Calculated properties

Task: estimate the r2SCANh result for ilmenite-type MnSnO3.
Answer: total magnetic moment per atom 0.00 μ_B/atom

Q: What does r2SCANh give for Sr8Cu8BrF31 in Cm (remark: the magnetic order is undecided)?
A: The total magnetic moment per atom is 0.00 μ_B/atom.

Q: What does r²SCAN give for intermetallic CaLaNi in Cmcm?
A: The total magnetic moment per atom is 0.00 μ_B/atom.

Task: estimate the r²SCAN result for barium titanium niobium oxide (Ba4TiNb9O18) in P4/mmm.
Answer: total magnetic moment per atom 0.00 μ_B/atom

Q: What does HSE06 give for ordered Zr0.5Ti0.5O2 in P2/c?
A: The total magnetic moment per atom is 0.00 μ_B/atom.

Task: estimate the HSE06 result for ordered Ge0.125Si0.875 in R3m.
Answer: total magnetic moment per atom 0.00 μ_B/atom

Task: estimate the r²SCAN result for intermetallic Ca3Ag8 in Im-3m.
Answer: total magnetic moment per atom 0.00 μ_B/atom

Task: estimate the r²SCAN result for cadmium tin niobium oxide (CdSn3Nb2O9) in Cm.
Answer: total magnetic moment per atom 0.00 μ_B/atom

Q: What does HSE06 give for inverse trirutile Cr2WO6 in P42/mnm?
A: The total magnetic moment per atom is 0.00 μ_B/atom.

Task: estimate the r2SCANh result for La24YGa7O48 in Cm.
Answer: total magnetic moment per atom 0.00 μ_B/atom

Task: estimate the r2SCAN+rVV10 result for barium gallium aluminum selenide (BaGaAlSe4) in P4/nbm.
Answer: total magnetic moment per atom 0.00 μ_B/atom

Task: estimate the r2SCAN+rVV10 result for Cs8K8Pb15PdCl48 in P1 (remark: the magnetic order is undecided).
Answer: total magnetic moment per atom 0.03 μ_B/atom